Simulation summary

When germanium in #227 (under a constant hydrostatic tension of 2 GPa, in shear on (111) along [11-2], other stresses relaxed, stress and strain counted from the hydrostatic state) is calculated with r²SCAN, the distance between the Ge-Ge neighbours that the load stretches most (at 17.5% shear strain) is 2.534 Å, the distance between the Ge-Ge neighbours that the load stretches most (at 21% shear strain) is 2.542 Å, the distance between the Ge-Ge neighbours that the load stretches most (at 24.5% shear strain) is 2.550 Å, the distance between the Ge-Ge neighbours that the load stretches most (at 28% shear strain) is 2.557 Å, the distance between the Ge-Ge neighbours that the load stretches most (at 31.5% shear strain) is 2.563 Å and the distance between the Ge-Ge neighbours that the load stretches most (at 35% shear strain) is 2.573 Å.